Simulation summary

## Li2CuHgF8 [C2/m, monoclinic]
r²SCAN results
modulus of the copper nuclear quadrupole coupling e²Qq/h: 129 MHz
highest-frequency Cu NQR line: 64.4 MHz
zz component of the Hg electric-field-gradient tensor in its principal axis system: 16.8 ×10²¹ V/m²
quadrupole asymmetry parameter for mercury: 0.13
modulus of the mercury nuclear quadrupole coupling e²Qq/h: 157 MHz
highest-frequency Hg NQR line: 78.8 MHz

## PbBi4Te7 [P-3m1], electrons
HSE06 + SOC results
thermoelectric power at 900 K and a carrier density of 1e+19 cm⁻³: -24 μV K⁻¹

## HfIrPd2 [P4/mmm, tetragonal], 193Ir Mössbauer spectrum
r²SCAN results
quadrupole splitting ΔE_Q of Ir: -1.58 mm/s
zz component of the Ir electric-field-gradient tensor in its principal axis system: -10.3 ×10²¹ V/m²
quadrupole asymmetry parameter for iridium: 0.00

## MgPdAuGa [Pmmm]
r²SCAN results
zz component of the Au electric-field-gradient tensor in its principal axis system: 12.8 ×10²¹ V/m²
quadrupole asymmetry parameter for gold: 0.00
modulus of the gold nuclear quadrupole coupling e²Qq/h: 169 MHz
highest-frequency Au NQR line: 84.6 MHz

## K2CaVCl6 [Fm-3m, cubic]
r²SCAN+U+rVV10 results
paramagnetic Curie–Weiss temperature: -14 K

## hexagonal zinc indium sulfide [P-3m1, trigonal], holes
HSE06 + SOC results
largest ratio of power factor to scattering time at room temperature: 8.4 ×10¹⁰ W/(m K² s)
largest ratio of power factor to scattering time at 600 K: 15 ×10¹⁰ W/(m K² s)
largest ratio of power factor to scattering time at 900 K: 21 ×10¹⁰ W/(m K² s)

## CuCrZrS4 [P2/m, monoclinic]
r²SCAN + SOC results
m_orb(Cr) for M ∥ b: -0.018 Bohr magnetons
Cr orbital moment for magnetization along [1 0 0.14]: -0.016 Bohr magnetons

## ordered Cd0.2Zn0.8O [I-4m2, tetragonal], Zn_i defect, optimal growth conditions for forming the defect
r²SCAN with HSE06 band edges results
remark: further charges may be stable
formation energy with the Fermi level at midgap: 0.23 eV

## WCo3Ni4 [I4/mmm, tetragonal]
r²SCAN + SOC results
magnetocrystalline anisotropy constant: 4.22 MJ/m³
magnetic anisotropy energy (MAE): 0.34 meV per magnetic atom
magnetic anisotropy field H_K: 12 T
magnetic hardness parameter √(K/(μ₀M_s²)): 2.71
upper limit of the energy product: 144 kJ/m³

## YPtSn4 [Cmcm, orthorhombic]
r²SCAN results
zz component of the Pt electric-field-gradient tensor in its principal axis system: 4.85 ×10²¹ V/m²
quadrupole asymmetry parameter for platinum: 0.96

## Rb3CuSi4 [Pmmn, orthorhombic]
r²SCAN shifted to the HSE06 gap results
direct-transition absorption coefficient α(589 nm): 19 per μm

## BiSb3Te6 [Cm, monoclinic], holes
r²SCAN + SOC results
remark: The undoped crystal's own electrons and holes change the coefficient by 10 μV/K or more up to 10¹⁸ per cm³ at 300 K, up to 10¹⁹ at 600 K and up to 10²⁰ at 900 K, and the second set's often at heavier doping and lower temperature too. Those values hang on the gap, and on giving electrons and holes the same relaxation time. r2SCAN usually makes a gap too narrow. HSE06 gives these bands a gap of 0.12 eV
largest ratio of power factor to scattering time at 900 K: 55 ×10¹⁰ W/(m K² s)

## CaFeSn3 [I4mm, tetragonal]
r²SCAN + SOC results
magnetocrystalline anisotropy constant: -0.20 MJ/m³
magnetic anisotropy energy (MAE): -0.16 meV per magnetic atom

## Au2ZrSn [P4/mmm]
r²SCAN results
zz component of the Au electric-field-gradient tensor in its principal axis system: 6.83 ×10²¹ V/m²
quadrupole asymmetry parameter for gold: 0.65
modulus of the gold nuclear quadrupole coupling e²Qq/h: 90.4 MHz
highest-frequency Au NQR line: 48.3 MHz

## Mn2IrTe6 [P-31m, trigonal]
r²SCAN + SOC results
orbital contribution to the Mn magnetic moment with spins oriented along the c axis: 0.053 Bohr magnetons
orbital contribution to the Ir magnetic moment with spins oriented along the c axis: 0.003 Bohr magnetons
orbital contribution to the Te magnetic moment with spins oriented along the c axis: 0.032 Bohr magnetons
μ_orb of Te (spins ∥ [1 −1 0]): 0.030 Bohr magnetons

## La3Mg4Zn4 [Immm, orthorhombic]
r²SCAN results
zz component of the Mg electric-field-gradient tensor in its principal axis system: -0.78 ×10²¹ V/m²
quadrupole asymmetry parameter for magnesium: 0.15
modulus of the magnesium nuclear quadrupole coupling e²Qq/h: 3.74 MHz
highest-frequency Mg NQR line: 1.12 MHz